Calculated properties

We ran r²SCAN on an O atom (bonded to 3 In and 1 Zn; 3.45 Å from the defect) at an O vacancy (charge +2; the missing O was bonded to 1 In and 3 Zn; nearest metals Zn at 2.0 Å, Zn at 2.2 Å, Zn at 2.5 Å, In at 2.6 Å and Zn at 3.4 Å) in a-InZnO (In:Zn = 1:1) (remark: such values missed their lab check; a learned potential made the glass) and found that its C_Q(¹⁷O) is -1.79 MHz and its electric field gradient asymmetry parameter is 0.64.